NbZr2Hf2S10 [P3m1, no. 156], neutral Va_Zr (site 1 of 2), 45-atom simulation cell by r2SCAN+D3(BJ) → average displacement of first-nearest-neighbor atoms away from the defect site -0.344 Å, maximum host-atom displacement Δr_max 2.117 Å